| crystal | case | theory | remark | barrier height from the separately adsorbed reactants [eV] |
|---|---|---|---|---|
| Rh(CH2CHCH2)3* + O* → Rh(CH2CHCH2)2(CH2CHCH)* + OH* over Rh(111) at an O precoverage of 10.2 per nm² | A = 1.57 nm² | optB88-vdW//rev-vdW-DF2 | the same calculation in rev-vdW-DF2 missed its lab check on clean surfaces' barriers | 1.63 |